Calculated properties

Crystal & Symmetry & System & Method & Remark & Result & measured \\
\hline
Lu2SCl4 & P-1 & - & r²SCAN & - & net magnetic moment μ 0.00 Bohr magnetons per atom & - \\
Cu1 In2 Na3 S8 Sc2 & No. 10 & (001) surface, slab: large & the study of adsorption in HSE06 (starting from r²SCAN+rVV10's structures) & - & CO adsorption energy (HSE06) -0.72 eV & - \\
Pt4 Y3 & No. 148 & (14-50) surface & r²SCAN & - & work function φ 3.63 eV & - \\
Cu4Zn & I4/mmm & (105) surface & r²SCAN+rVV10 & - & surface energy σ 1.70 J/m^2 & - \\
Hf3ZrC3N & Pm-3m & face: (3 1 1) & r²SCAN & - & Wulff-averaged surface energy 1.73 J/m^2; dominant facet family's share of the equilibrium crystal shape (ECS) area 100 %; ECS flatness 1; elongation of the Wulff shape 1; sphericity of the equilibrium crystal shape 0.81; formation energy at a particle size of 5 nm -1.121 eV/atom & - \\
HfMo2O8 & P-31c & - & HSE & - & computed energy band gap 4.67 eV & - \\
In2 O9 Si4 & No. 176 & - & HSE & - & computed minimum vertical gap between the valence and conduction bands 3.32 eV; computed electronic band gap E_g with SOC included 3.25 eV & - \\
La2 Mg1 O4 & No. 64 & - & r²SCAN & - & ΔE_f -3.44 eV/atom & - \\
Ba1 S4 W1 & No. 62 & - & DD-RSH-CAM with spin-orbit coupling & - & computed energy band gap 2.87 eV & - \\
VS & P2/m & - & r²SCAN & - & mass per unit volume 3.73 g/cc; formation energy with respect to competing phases 608 meV atom⁻¹; cohesion energy 4.52 eV/atom; DOS at E_F 0.61 per eV per atom & VS (phase not stated): density = 4.89 g/cm³ (specific gravity) \\
Cd1 Cl3 Rb1 & No. 62 & - & r²SCAN+rVV10 & - & donor level depth E_C − E_D (hydrogenic model) 108.29 meV; donor Bohr radius 8.6 angstrom; static relative permittivity ε_r screening a point charge 8.6 & - \\
Ge1 Pa3 & No. 221 & - & r²SCAN & with spin-orbit coupling & formation energy with respect to competing phases 48 meV atom⁻¹ & - \\